DFT results

## wurtzite CdSe [P6_3mc, No. 186], Pt substitutional on Cd
DD-RSH-CAM results
distance from the Pt atom to its nearest neighbour, Se (charge +1): 2.48 Å
displacement of the Pt atom from the lattice site (charge +1): 0.02 Å
distance from the Pt atom to its nearest neighbour, Se (charge 0): 2.51 Å
displacement of the Pt atom from the lattice site (charge 0): 0.24 Å
distance from the Pt atom to its nearest neighbour, Se (charge -1): 2.47 Å
displacement of the Pt atom from the lattice site (charge -1): 0.43 Å